Computed values

When an O atom (neighbours In at 2.16 Å (which has 5 O), In at 2.16 Å (5 O), In at 2.26 Å (5 O), In at 2.27 Å (6 O); 2.71 Å from the defect) at an O vacancy (charge +2; the missing O was bonded to 3 In; nearest metals In at 2.1 Å, In at 2.3 Å, In at 2.4 Å, In at 3.0 Å and In at 3.2 Å) in In-Ga-Zn oxide (amorphous, 5:1:6 metal atomic ratio) is calculated with LAK with a full core hole on r2SCAN geometries (remark: such values missed their lab check; a learned potential made the glass), the O K-edge XANES onset shift (same atom, with defect minus without) is -0.69 eV and the defect-induced shift of the same atom's O K-edge absorption centroid is 0.17 eV. We ran r2SCAN ΔSCF on r2SCAN+rVV10 geometries on a C atom (in C3H9Si; bonded to 3 H and Si; one of 3 alike) of reacted SiMe3Cl (split into C3H9Si (on O) and Cl (on Zr)) on clean monoclinic ZrO2(001) slab (coverage 0.93 per nm²) (remark: not checked against measurements; the surface is metastable, as it has a lower form; other products may be lower) and found that its C 1s BE shift referenced to C attached to 3 H and one Si in chlorotrimethylsilane vapor is -0.91 eV, its initial-state component of the C 1s core-level shift (CLS) with respect to C bonded to 3 H and Si in the free SiMe3Cl molecule is 0.15 eV and its final-state component of the C 1s XPS shift relative to C with 3 H and Si neighbors in gaseous chlorotrimethylsilane is -1.06 eV. When the ligand transfer F* + AlCl2(CH3) → Cl* + AlFCl(CH3), which hands Cl to a top Sn atom (originally bonded to 5 O and 1 F) on fluorinated (110) surface of rutile SnO2 bearing 9.3 F atoms per nm² (1.29 nm² cell) is calculated with r2SCAN+rVV10 (remark: this method missed its lab check on barriers; a lower path may exist; sensitive to the slab's thickness), the ΔE‡ relative to the adsorbed state is 0.21 eV, the energy of the TS referenced to the separated reactants is -1.18 eV and the reverse barrier from the adsorbed products is 0.59 eV. When an O atom (bonded to 1 Ga and 2 Zn at 1.77 to 1.93 Å) in In-Ga-Zn oxide (amorphous, 1:3:6 metal atomic ratio) (defect-free, quenched sample 6) is calculated with LAK on r2SCAN geometries (remark: such values missed their lab check; a learned potential made the glass), the C_Q(¹⁷O) is 4.21 MHz. We ran harmonic transition-state theory on optB88-vdW//rev-vdW-DF2 on decomposition of adsorbed CCHC(O)O to adsorbed CHC and adsorbed CO2 on the Pt(111) surface (remark: the same calculation in rev-vdW-DF2 missed its lab check on barriers) and found that its log10 of the forward rate constant in s⁻¹ at 200 °C is 4.6, its log10 of the forward rate constant in s⁻¹ at 300 °C is 6.3, its log10 of the forward rate constant in s⁻¹ at 400 °C is 7.6 and its log10 of the reverse rate constant in s⁻¹ at 300 °C, per site at unit coverages is 4.4. When the etch step (*CH2)2(*O)SiF + HF(g) + H2O(g) → (*CH2)2SiF2 + *OH + H2O(g) (HF breaking the Si-O back bond, with H2O as the proton's relay; CH2 in place of two of the site's O neighbours) on α-cristobalite SiO2(101) with 4.9 single silanols per nm² (1.63 nm² cell) is calculated with HSE06-D3(BJ)//r2SCAN+rVV10 with a CCSD(T) cluster correction (remark: r2SCAN+rVV10 missed its lab check on barriers; a higher saddle may lie on the way; a lower path may exist; the saddle covers only a later part of the step; the saddle covers only part of the step), the reverse barrier from the adsorbed products is 1.86 eV. We ran hybrid DFT (HSE06) on Hf on Al's site next to Mg on Al's site in wurtzite AlN (P63mc) (charge -1, spin 1/2, about Cs symmetry, nucleus: Al with 4 N at 1.89 to 1.93 Å, 2.98 Å from the atom with the most spin, mean of 2 alike) and found that its ²⁷Al quadrupolar coupling constant is -1.50 MHz, its EFG asymmetry parameter η is 0.35, its site spin magnetisation (Voronoi-cell integration) is 0.123 electrons, its net s-electron spin within the atom's projector augmented-wave sphere is 0.002 electrons, its p-orbital spin population in the atom's PAW sphere is 0.015 electrons and its Nd↑ − Nd↓ in the atom's PAW sphere is 0.013 electrons. When a substitutional Nb impurity (NbC) in cubic diamond (carbon) (charge -1, spin 1, about Td symmetry) is calculated with hybrid DFT (HSE06), the total spin population on the C atoms is 0.74 electrons and the total spin population on the Nb atoms is 1.25 electrons. We ran rev-vdW-DF2 on MoI4* → MoI3* + I* on Mo(110) precovered with 10.7 NH/nm² (1.12 nm² cell) (remark: this method missed its lab check on clean surfaces' barriers; the barrier may be far too high, as the path may not begin at the reactant's lowest pose; the layer rearranges into a higher form than its reference, and a lower one may exist) and found that its transition-state energy relative to the gas-phase reactant is -2.43 eV. When the reaction Sb(CH3)3(g) → Sb(CH3)2* + CH3* (dissociative adsorption) at the two atoms of one dimer (bare As and bare As) on clean GaAs(001)-β2(2×4) (the dimer is a top one, 2.55 nm² cell) is calculated with HSE06-D3(BJ)//r2SCAN+rVV10 (remark: r2SCAN+rVV10 missed its lab check on barriers; a higher saddle may lie on the way), the apparent barrier referenced to separated reactants is 1.81 eV and the Ea,rev is 1.22 eV. When the C–Mg complex (CN–MgSi) in beta-trisilicon tetranitride (in its lowest form at each charge) is calculated with DFT (r2SCAN) (remark: the pair may not be bound; not checked against measurements), the V_rel (q = -2, EF = VBM) is 13.6 Å3 and the relaxation volume for q = -2, EF at the CBM is 8.9 Å3. We ran HSE06 on r2SCAN geometries on an O atom (bonded to 1 Ga and 3 Zn; 3.99 Å from the defect) at interstitial H (charge -1; as a hydroxyl; nearest metals Zn at 2.5 Å, Zn at 2.6 Å, Zn at 2.7 Å, Zn at 2.8 Å and Zn at 2.9 Å) in amorphous Ga-Zn oxide (Ga:Zn = 1:5) (remark: such values missed their lab check; a learned potential made the glass; metals trap two of the electrons, and in HSE06 such forms are almost never as stable as charge +1; includes a lasting rearrangement of the glass) and found that its C_Q(¹⁷O) is -2.56 MHz. When an O atom (neighbours Ga at 1.82 Å (which has 4 O), Zn at 1.98 Å (4 O), In at 2.15 Å (3 O); 3.28 Å from the defect) at an O vacancy holding one H (charge 0; as H on metal; the missing O was bonded to 1 Ga and 2 Zn; nearest metals Ga at 1.7 Å, Zn at 2.8 Å, Zn at 2.8 Å, In at 3.0 Å and In at 3.6 Å) in low-density amorphous InGaZnO4 (4.75 g/cm³) is calculated with HSE06 on r2SCAN geometries (remark: not checked against measurements; a learned potential made the glass; this form is never the stable one in HSE06), the contact hyperfine parameter for O-17 is -62.1 MHz, the principal ¹⁷O hyperfine coupling constant of smallest magnitude is -46.9 MHz, the ¹⁷O hyperfine principal value (intermediate in magnitude) is -47.2 MHz and the principal value of A(¹⁷O) with the largest magnitude is -92.2 MHz. When an unsupported (10-11) film with a thickness of 0.63 nm, made of Re (rhenium) (P63/mmc) (6 atomic layers, both faces Re-terminated and cut 0.35 Å above the next layer, 300 K, current along [11-2-3]) is calculated with PBEsol + non-self-consistent spin-orbit coupling on rescaled r2SCAN geometries (remark: not checked against measurements), the G_ball/W is 6.19 G₀/nm, the Sharvin conductance per unit cross section GSh/A is 0.762 ×10¹⁵ S/m², the ballistic conductance per unit area relative to bulk is 0.772 and the electrical conductivity normalized to the bulk value for the same constant relaxation time is 0.324. We ran harmonic transition-state theory on RPBE//rev-vdW-DF2 on HCHO(a) → HCO(a) + H(a) on Ru(0001) precovered with 0.6 p-cymene/nm² (1.59 nm² cell, cymene: p-cymene) and found that its log10 of the forward rate constant in s⁻¹ at 200 °C is 13.0, its log10 of the forward rate constant in s⁻¹ at 300 °C is 13.1 and its log10 of the forward rate constant in s⁻¹ at 400 °C is 13.1. We ran DFT (r2SCAN) on an O atom (bonded to 3 In; 3.39 Å from the defect) at interstitial H (charge -1; as a hydroxyl; nearest metals In at 2.6 Å, In at 2.6 Å, In at 2.9 Å, In at 3.2 Å and In at 3.5 Å) in amorphous In-Ga oxide (In:Ga = 3:1) (remark: not checked against measurements; a learned potential made the glass; metals trap two of the electrons, and in HSE06 such forms are almost never as stable as charge +1; without the cell's charged background, about 0.2 eV higher per unit of positive charge; with the core hole its sign may differ) and found that its O 1s BE shift (initial state only) vs. mean O BE of the defect-free film is -0.28 eV and its initial-state O 1s core-level binding energy shift relative to the same atom in the defect-free structure is 0.18 eV. We ran rev-vdW-DF2 on an ordered monolayer of the carboxylic acid C13H23F3O2 (R-COOH → RCOO* + ½ H2, R = 12,12,12-trifluorododecyl) on bare Cu(100) (3.94 molecules per nm², 1 per cell) and found that its number of gauche torsions along the tails, Ng is 0 per cell, its average number of bonds to the surface is 3 per molecule and its average O–Cu bond length (molecule–surface) is 2.07 Å. We ran RPBE ΔSCF on r2SCAN+rVV10 geometries on an O atom (bonded to C and Si) of intact adsorbed Si(OEt)4 on pristine TiN(100) (coverage 0.86 per nm²) (remark: its lab check passed, but had no case like this; the hole is probably overscreened in this small cell) and found that its O 1s core-level binding energy relative to EF (calibrated against one experimental peak) is 532.99 eV. When the C–Cd complex (CP–CdIn) in InP (indium monophosphide) (charge -1, spin 1/2, about C3v symmetry, nucleus: In with 4 P at 2.56 to 2.57 Å, 6.24 Å from the atom with the most spin, mean of 3 alike) is calculated with PBEsol on HSE06 geometries (remark: rough, as it's sensitive to the k-mesh; the isotropic part lacks core polarization), the ¹¹⁵In isotropic hyperfine constant is 2.08 MHz and the b(¹¹⁵In) (A∥ = a + 2b) is 2.69 MHz. We ran hybrid DFT (HSE06) on Sc on Hf's site near the interface of monoclinic HfO2(001) on amorphous SiO2 (1.1 Å into the monoclinic HfO2 from interface 2, at a site bonded to 7 O) (remark: one site in one model; a metastable level; this method missed its lab check; includes rebonding) and found that its vertical trap level, charge 0 to -1, above the monoclinic HfO2 valence band edge is 3.14 eV, its relaxation energy after the vertical transition from charge 0 to -1 is 1.86 eV, its vertical trap level, charge -1 to 0, above the monoclinic HfO2 valence band edge is 0.15 eV, its relaxation energy after the vertical transition from charge -1 to 0 is 1.12 eV and its total mass-weighted displacement, 0/-1 is 4.5 amu^½ Å. We ran DFT (r2SCAN) on interstitial Mg (Mg_i) diffusion in HfN (hafnium(III) nitride) (Fm-3m) and found that its Bader charge of Mg in the lowest-energy configuration is 1.60 e, its Mg magnetic moment in the lowest-energy configuration is 0 Bohr magnetons, its defect relaxation volume in the ground state is 17.6 Å3, its shortest Mg–N interatomic distance in the most stable configuration is 1.95 Å and its shortest Mg–Hf interatomic distance in the most stable configuration is 2.36 Å. When diffusion of the pair of substitutional Ni and a vacancy on Ti sites along the (131) twin boundary in C54 TiSi2 (with a the shortest axis and c the longest) is calculated with RPBE (remark: not checked against measurements), the energy change on moving the defect from bulk TiSi2 to the boundary (negative if energetically favourable) is -1.34 eV. When the reaction HfI3* + F* → Hf vacancy + HfFI3(g) at a top Hf atom (originally bonded to 6 F) on amorphous HfOF2 model (1.39 nm² cell) is calculated with rev-vdW-DF2//r2SCAN+rVV10 (remark: not checked against measurements; a state may be metastable; one site of one small amorphous model), the desorption energy of the volatile etch product is 1.88 eV. We ran hybrid DFT (HSE06) on V_O + H near the interface of a-ZrO2 on a-SiO2 (0.3 Å into the amorphous ZrO2 from interface 1) (remark: one site in one model; a lower structure may be missing; the passivant doesn't stay bonded at the defect; includes a wider rearrangement of the stack; not checked against measurements) and found that its E_bind of H (isolated-atom reference, positive = stable against loss of the atom), same charge +2 with and without the atom is 0.77 eV, its binding energy of H relative to a free H atom (positive if bound), Fermi level at the VBM of amorphous ZrO2 is 5.34 eV and its H binding energy with EF at midgap of a-ZrO2 (free-atom reference, positive = bound) is 2.81 eV.